Calculated properties

Task: estimate the DFT-r2SCAN result for tetragonal Mn₂ZnAl in No. 123.
Answer: volume 14 A^3/atom